ordered BaZr0.75Ti0.25O3 (I4mm), barium vacancy (V_Ba) diffusion, ion charge: 2, path: the easiest that leads in all three directions by r2SCAN on a learned potential's paths => activation energy for migration in all three dimensions 4.00 eV
La2IrAg (P21/m), La migration by the vacancy mechanism, path: the easiest that leads in all three directions by r2SCAN on a learned potential's paths => activation energy for migration in all three dimensions 1.60 eV
BaGe3 (P63/mmc), germanium vacancy (V_Ge) diffusion, path: the easiest that leads in all three directions by r2SCAN on a learned potential's paths => activation energy for migration in all three dimensions 1.52 eV
La3Ag2Sn (Cmmm), lanthanum diffusing interstitially, path: the easiest that leads in all three directions by r2SCAN on a learned potential's paths => activation energy for migration in all three dimensions 0.89 eV